crystal	space group	functional	remark	alloy formation enthalpy from the C2/m parent compounds Cs₄IrO₄ and Cs₄IrS₄ [meV/atom]
Cs₄IrS₃O	P1	DFT-HSE06	not the ground state; doubtful: it includes the strain energy of another functional's geometry	14.43
Cs4IrSO3	Cm	SevenNet-0 (machine-learned potential)	doubtful: the cell and its end members may not have kept one structure	18.79